[HSE12] monoclinic RbPCl₆ [#12]: calculated smallest valence-to-conduction band gap at the same k-point = 3.856 eV, hole eff. mass (directional harmonic avg.) = 1.732 m_e
[SG4] rhombohedral Mg₂CdCuS₄ (magnesium cadmium copper sulfide) [#160]: formation energy = -0.78 eV atom⁻¹
[r2SCAN meta-GGA] monoclinic VCa₂AsO₇ [#8], +1% uniaxial strain along [100], other dimensions held: minimum optical phonon frequency ω_min at the Γ point (imaginary modes negative) = 108.3 cm-1, average high-frequency dielectric constant = 3.144, directionally averaged long-wavelength refractive index = 1.773
[r2SCAN meta-GGA] rhombohedral Ti₂InN (titanium indium nitride) [#166]: density of states N(E) averaged over approximately EF ± 0.2 eV = 0.586 states/eV per atom, avg. Fermi velocity vF = 2.633 10⁵ m/s, direction-averaged ωp = 3.353 eV, ħω_p,ab = 3.225 eV, free-carrier plasma energy in the c direction = 3.595 eV, ρλ product along [001] = 13.91 10⁻¹⁶ Ω m²
[GAM] rhombohedral H₄SnNI₃ [#146]: hole eff. mass (directional harmonic avg.) = 0.870 m_e, Hill-averaged shear modulus GH = 2.40 GPa, E_Hill = 6.60 GPa, elastic tensor component C11 = 15.21 GPa, elastic tensor component C12 = 8.99 GPa
[optPBE-vdW] trigonal Ti₅MoAl₂C₄ (titanium molybdenum aluminum carbide) [#164]: density of states N(E) averaged over approximately EF ± 0.4 eV = 0.367 states/eV per atom
[r2SCAN meta-GGA] hexagonal TiMoInC (titanium molybdenum indium carbide) [#187]: density of states N(E) averaged over approximately EF ± 0.2 eV = 0.462 states/eV per atom
[DFT-LDA] monoclinic Ga₂AlPO₇ [#8]: ΔH_mix relative to Al₃PO₇ (R3m) and Ga₃PO₇ (R3m) = 1.647 meV per atom
[HSE06 hybrid DFT] hexagonal TiNiGa intermetallic [#189]: formation energy = -0.58 eV atom⁻¹
[HSE06+D3(BJ)] Cd4Br3Cl5 [Pm]: volume per atom = 25.8 A^3/atom
[DFT (PBEsol)] tetragonal RhPt₃Zn₄ intermetallic [#123]: elastic tensor component C33 = 238.2 GPa, elastic tensor component C44 = 104.3 GPa, Poisson's ratio (Hill) = 0.371, aggregate compressional wave velocity VP = 4.420 km s⁻¹, transverse elastic wave velocity in the polycrystal = 2.001 km s⁻¹, Debye temperature (elastic) = 280.9 K
[MACE-MPA-0 (machine-learned potential)] cubic Y₃InN (yttrium indium nitride) [#221]: minimum optical phonon frequency ω_min at the Γ point (imaginary modes negative) = 107.8 cm-1